aqueous-phase Si–C bond cleavage by H2O in a Si(OH)3-CH3 cluster model of low-k organosilicate glass, in neat water with 4 additional explicit waters, direct route without adduct formation; DLPNO-CCSD(T)/CBS//B3LYP-D4 plus ωB97M-V/SMD solvation (remark: this method missed its lab check); Gibbs free energy of the reactant complex relative to the separated reactants at 25 °C 16.9 kJ/mol; transition-state Gibbs free energy relative to separated reactants, Si-O formation, Si-C cleavage and 2 H transfers at 25 °C 219.0 kJ/mol; relative Gibbs energy of the post-reaction complex (25 °C, separated reactants as zero) -70.8 kJ/mol
clean (001) surface of anatase TiO2, etch step *TiCl2 + HCl(g) → *TiCl2-Cl + H (on 1 O) (HCl splitting its H-Cl bond; once the site has reacted with 2 HCl), 1.28 nm² surface cell; transition-state theory on HSE06-D3(BJ)//r²SCAN+rVV10 (remark: not checked against measurements; the reference surface relaxed to a lower form; the surface is metastable, as it has a lower form); log10 of the reaction rate per free site (s⁻¹) from the gas at 1 Torr and 250 °C 4.6; log10 of the reaction rate per free site (s⁻¹) from the gas at 1 Torr and 600 °C 3.9; log10 of the rate constant (s⁻¹) from the adsorbed state at 25 °C 11.4; log10 of the rate constant (s⁻¹) from the adsorbed state at 250 °C 11.6; log10 of the rate constant (s⁻¹) from the adsorbed state at 600 °C 11.6
bare Mo(110) surface, band of the rock of CH3 bonded to three Mo (mixed with the symmetric Mo-C stretch of CH3 bonded to three Mo; the lower in wavenumber of 2 such; one mode per cell) at the reacting site after the step NMe2* → NMe* + CH3* (earlier: NMe2 is adsorbed alone), cell area 1.1 nm²; rev-vdW-DF2 (remark: such values missed their lab check in r2SCAN+rVV10; the product may have lower forms); band position (harmonic approximation) 452 cm-1
silicon-rich hydrogenated amorphous silicon nitride (SiN:H) with 13% H (modelled as Si52N56H16), reaction Si-H + HBr → Si-Br + H2 of one molecule with one Si-H bond, at one 1.5 Å bond picked for a low transition state and for a low product, with the attacked Si bonded to 1 H, 2 N and 1 Si, and the leaving H to 1 Si, at the transition state; r²SCAN+rVV10 (remark: the glass is a bond-switching model); imaginary wavenumber ν̃‡ with the spectator glass atoms fixed 309 cm-1; Si···H separation of the attacked centre and the leaving atom 1.95 angstrom; distance from the molecule-derived Br to the attacked Si site 3.49 angstrom; r(Br_mol···H_transferred) 2.11 angstrom; distance d between the departing hydrogen and the hydrogen being transferred 0.80 angstrom
oxygen vacancy near the interface between Al2O3 and As-terminated GaAs(001), 2.5 Å into the amorphous Al2O3 from interface 1, the upper As-terminated (001) face of GaAs against Al2O3, total charge +1, reaction: H in the O vacancy → the vacancy + H on a nearby anion; HSE06 + transition-state theory with a kT/h prefactor (remark: one path at one site in one model; the products have a lower arrangement; not checked against measurements); log10(k_reverse [s⁻¹]) at 125 °C, incl. ZPE 5.9; log10(k_reverse [s⁻¹]) at 400 °C, incl. ZPE 9.0
amorphous mixed oxide of indium, gallium and zinc in the atomic proportions 3:1:1, O atom (bonded to 2 In and 1 Ga; 3.75 Å from the defect) at interstitial H (charge -1; as a hydroxyl; nearest metals Ga at 2.5 Å, In at 2.6 Å, In at 2.7 Å, Zn at 2.8 Å and In at 2.8 Å); LAK on r²SCAN geometries (remark: such values missed their lab check; a learned potential made the glass; it may ionize in a larger cell; metals trap two of the electrons, and in HSE06 such forms are almost never as stable as charge +1); ¹⁷O QCC (C_Q) 5.73 MHz
hydroxylated α-Al2O3(0001), with 15.3 bridging OH per nm², reaction O-H* + (O)2TaCl3* → (O)3TaCl2* + HCl (later ligand exchange; following O-H* + TaCl5 → O-TaCl4* + HCl and then O-H* + O-TaCl4* → (O)2TaCl3* + HCl; the grafted Ta is bonded to two O and one OH of the surface), 1.37 nm² cell; HSE06-D3(BJ)//r²SCAN+rVV10 (remark: not checked against measurements); reaction energy to the separated products 1.46 eV; ΔE_rxn to the adsorbed products, prior to product desorption 0.92 eV; volatile by-product desorption energy 0.54 eV
amorphous SiO2 with free OH (rearranged, 4.1 HF adsorbed per nm²), 1.45 nm² surface cell; r²SCAN+rVV10 (remark: a rebuilt layer, which a real surface needn't reach; from a provisional projection; one patch of a glass that a learned potential made); average ICOHP of the intact Si–O back bonds before surface modification (lifted surface Si bonded to 2 added F) -9.07 eV; average ICOHP of the intact Si–O back bonds after modification for a lifted surface Si atom bonded to 2 added F -9.27 eV
hexagonal gallium nitride, complex formed by gallium-site lithium and lithium in an interstitial position, global-minimum configuration found for each charge state; HSE06 (remark: not checked against measurements); charge-state +1 relaxation volume, Fermi level pinned to the valence band edge 7.3 Å3; defect relaxation volume in charge state +1 at EF = E_CBM 13.4 Å3; formation energy shift per percent of tensile biaxial (001) strain, q = +1, at EF = EV -185 meV/%; lowest slope of formation energy vs. tensile strain among defect orientations, uniaxial stress along [100], charge +1, Fermi level at the valence band maximum -67 meV/%; formation energy change per unit tensile strain under [100] uniaxial stress, highest value over orientations, q = +1, EF at the valence band maximum -61 meV/%
amorphous ternary oxide containing gallium and zinc in a mole ratio of 2 to 1, O atom (of a hydroxyl; neighbours Ga at 2.03 Å (which has 5 O), Ga at 2.04 Å (5 O), Zn at 2.11 Å (4 O); H at 0.975 Å; 0.97 Å from the defect) at an O vacancy holding two H (charge +2; as one H on metal and a hydroxyl; the missing O was bonded to 2 Ga and 1 Zn; nearest metals Zn at 1.7 Å, Ga at 1.8 Å, Ga at 3.1 Å, Ga at 3.3 Å and Ga at 3.3 Å); LAK ΔSCF on r²SCAN geometries (remark: a learned potential made the glass; includes a lasting rearrangement of the glass; without the cell's charged background, about 0.2 eV higher per unit of positive charge); O 1s XPS binding energy shift vs. the mean over O atoms in the defect-free film 2.26 eV
W(CH2)(CH3)5/W(110); optB88-vdW//rev-vdW-DF2 (remark: the same calculation in rev-vdW-DF2 missed its lab check; some starts fell apart, so it may be short-lived); formation energy (reference species: W(s), CH4(g), H2(g)) 4.08 eV
polar orthorhombic (Pca21) Hf0.5Zr0.5O2 with Mg on 6.25% of the cation sites and W on 6.25% of the cation sites, zero stress, one Hf14Zr14Mg2W2O64 special quasirandom structure (SQS); PBEsol (remark: not checked against measurements); one third of the trace of the optical dielectric tensor 5.40
cubic scandia, complex formed by oxygen-site fluorine and oxygen-site fluorine, global-minimum configuration found for each charge state; DD-r²SCAN (remark: the pair may not be bound; not checked against measurements); (2+/0) level relative to the valence band maximum 5.59 eV; pressure dependence of the (+2/0) level above EV, d(ET − EV)/dP 7 meV/GPa; d[EC − ε(+2/0)]/dP 2 meV/GPa
interstitial carbon close to the interface of SiO2 with the (1-100) face of 4H-SiC, 0.9 Å into the 4H-SiC from interface 1, bonded to 3 C at charge +2, bonded to 3 C + 1 Si at charge -2; HISS (remark: one site in one model; includes a wider rearrangement of the stack; the defect moves or rebonds away from this site; the same calculation in HSE06 missed its lab check); Et − Ev (+2/+1), 4H-SiC 0.78 eV; Et − Ev (+1/0), 4H-SiC 2.01 eV; Et − Ev (0/-1), 4H-SiC 3.28 eV
Nb4N3 (I4/mmm), B trapped at a vacancy of Nb, the lowest of the inequivalent Nb sites, B next to 5 Nb; RPBE on rescaled r²SCAN geometries (remark: not checked against measurements; a site further from the vacancy may bind it more); vacancy trapping energy of interstitial boron neglecting zero-point energy (positive when trapping is favorable) -0.07 eV; vacancy trap binding energy for the boron interstitial (attraction positive, r2SCAN ZPVE included) -0.05 eV
4H-silicon carbide, complex formed by carbon-site chlorine and fluorine in an interstitial position, 4H polytype, charge -1, spin 1/2, on the hexagonal site of C, about C1 symmetry, nucleus: Si with 4 C at 1.88 to 1.90 Å and 1 Si at 2.64 Å, 2.64 Å from the atom with the most spin; DD-PBE0 on HSE06 geometries; net spin within the atom's Voronoi cell 0.053 electrons